First-principles data

Ge8S3Se4Te (R3m); PET-MAD-S 1.6 (machine-learned potential) (remark: without LO-TO splitting); top zone-centre optical mode: 270 1/cm
Be1 Se2 Zn1 (Pmn2_1); DFT-PBEsol; volume: 19 Å³/atom
ordered Hg0.2Zn0.8Se0.6Te0.4 (R3m); Stillinger-Weber (force field); volume: 26 Å³/atom
Al4 Au3 Ca2 Pt3 (Cmmm); r2SCAN+D3(BJ)-ATM (remark: doubtful); mean density of states in a window of roughly ±0.4 eV centred on EF: 0.419 states/eV per atom